Simulation summary

r²SCAN+D3(BJ) gives SrLa2O4 (space group C2/m) a mean distance from the La site to its 4 nearest neighbours of 2.374 Å.